[PBEsol] LiSb [P4/mmm, No. 123], neutral missing Sb atom (VSb), 32-atom supercell, Li-rich conditions (remark: doubtful): formation energy = -0.3 eV
[PET-MAD-S 1.6 (machine-learned potential)] Pb5SSe2Te2(11-20) slab [R3m, No. 160], thickness t = 8.8 Å: surface energy = 0.3 J/m²
[PBEsol] GaInAlN3(100) slab [C2/m, No. 12], thickness t = 7.5 Å: electron affinity = 6.2 eV
[PET-OMat-S (machine-learned potential)] GeSSe [C2, No. 5], Ga on the Ge site (GaGe), 1-in-12 replacement: substitution energy = -0.3 eV
[PBE+D3(BJ)] α-SnO [P4/nmm]: lattice constant a = 3.838 Å, lattice constant c = 4.760 Å, density = 6.383 g/cm³, mean distance to the nearest neighbour = 2.241 Å, mean spacing of the layers = 4.760 Å [measured: a = 3.79, c = 4.83 Å (romarchite), density 6.398 g/cm³ (romarchite, X-ray density)]
[PBEsol] low kalsilite (KAlSiO4), N on the O site (NO) (2-fold site), x_N = 4.17%: net spin moment of the cell = 1.001 μB, largest spin moment on one atom = 0.494 μB
[PBEsol] Pt4TeS3Se4 [P3, No. 143], neutral Pt-on-Se antisite defect (PtSe) (site 2 of 2), 36-atom host supercell: theoretical widest gap near the Fermi level = 0.202 eV, theoretical gap between filled and empty levels = 0.202 eV
[PBEsol] HfZrCO [R3m], (11-20) surface, 9.7 Å film: surface energy = 2.8 J/m²
[r2SCAN] diamond cubic Si [Fd-3m], (111) surface, 6.3 Å film, hydrogen-capped: electron affinity = 3.4 eV
[PBEsol] ordered Hf0.5Zr0.5O2 [Pc, No. 7], neutral Hf-on-Zr antisite defect (HfZr), 24-atom host supercell: mean outward shift of the defect site's first shell of neighbours = -0.015 Å, largest shift of a host atom = 0.020 Å
[HSE06@PBE] Li2TaSbO6(11-20) slab [R-3, No. 148], thickness t = 7.8 Å: theoretical band gap = 3.8 eV
[PBEsol] CdZnO2 [P3m1], neutral Li interstitial, 36-atom cell: largest shift of a host atom = 0.157 Å
[SCAN] Pb4SnS4Te [Cm, No. 8]: theoretical widest gap near the Fermi level = 0.389 eV, theoretical gap between filled and empty levels = 0.389 eV
[PET-OMat-S (machine-learned potential)] Ta2WPtSiGe3 [Pm, No. 6]: formation energy = 0.0 eV per atom
[PET-MAD-S 1.6 (machine-learned potential)] NaBi [P4/mmm]: formation energy = -0.4 eV per atom [measured: formation enthalpy -15.6 kcal/mol (298 K)]
[LDA] fcc Li(001) slab, thickness t = 12.9 Å: surface energy = 0.6 J/m²